[GGA-PBE] CoFe (Cmmm), (010) surface, 12.1 Å film: WF = 4.9 eV
[GGA-PBEsol] (001)-oriented Ni surface, 21.1 Å thin film: WF = 5.0 eV; vs measured: work function 5.22 eV ((001) face)
[PBE+D3(BJ)] lautite (CuAsS), (010)-oriented surface, 7.7 Å thin film: WF = 5.0 eV
[GGA-PBEsol] (001)-oriented rock salt ScSb surface, 14.7 Å thin film: WF = 4.4 eV
[r²SCAN] TiNbRu2 intermetallic (Fm-3m), (110)-oriented surface, 8.7 Å thin film: WF = 4.5 eV
[r2SCAN+D3(BJ)-ATM+SOC] (001)-oriented ordered PtGe0.5Si0.5 surface (P21), 16.3 Å thin film: WF = 4.7 eV
[r²SCAN] PdTeSe (P21/c), (010) surface, 12.8 Å film: WF = 4.9 eV
[GGA-PBE] AuAg3 intermetallic (Pmmn), (001)-oriented surface, 14.9 Å thin film: WF = 4.5 eV
[GGA-PBE] LaCu2Sn2 intermetallic (P4/nmm), (100)-oriented surface, 9.0 Å thin film: WF = 4.0 eV
[vdW-DF] Ir, (001) surface slab, about 10 Å thick, with ruthenium in place of the outermost iridium: WF = 4.8 eV
[PW91] tungsten phosphide (WP), (100) surface slab, ca. 9 Å thick: WF = 5.0 eV
[r2SCAN+rVV10] (010)-oriented oP10-FeB4 surface, 5.3 Å thin film (remark: doubtful): WF = 5.8 eV
[vdW-DF-cx] IrCu (R-3m), (11-20) surface, 4.0 Å film: WF = 4.4 eV
[rev-vdW-DF2] (11-20)-oriented PTaC2 surface (R3m), 15.2 Å thin film: WF = 3.9 eV
[DFT-LDA] LuB2, (11-20) film, about 10 Å thick, with Y for the outermost Lu: WF = 3.2 eV
[GGA-PBE] MnNi3 intermetallic, (111) surface slab, ca. 8 Å thick: WF = 4.8 eV
[GGA-PBE] calcium manganese phosphide (CaMn2P2) (P-3m1), (11-20)-oriented surface, 3.7 Å thin film: WF = 3.4 eV
[DFT-LDA] CuZn intermetallic (R-3m), (11-20)-oriented surface, 7.8 Å thin film: WF = 4.4 eV
[GGA-PBEsol] Y2Pd2Pb (P4/mbm), (100) surface, 3.9 Å film: WF = 3.5 eV
[r2SCAN+SOC] HfZrCu (I4mm), (100) surface, 9.5 Å film: WF = 3.6 eV
[r²SCAN] (100)-oriented WGeSi surface (C2/m), 4.0 Å thin film: WF = 4.6 eV
[r²SCAN] lithium molybdenum carbide (LiMoC2) (R-3m), (11-20)-oriented surface, 9.2 Å thin film: WF = 4.6 eV
[GGA-PBEsol] Bi, (11-20) surface slab, ca. 14 Å thick: WF = 3.9 eV
[GGA-PBE] hafnium tungsten nitride (HfWN2) (P-6m2), (11-20)-oriented surface, 8.9 Å thin film: WF = 4.0 eV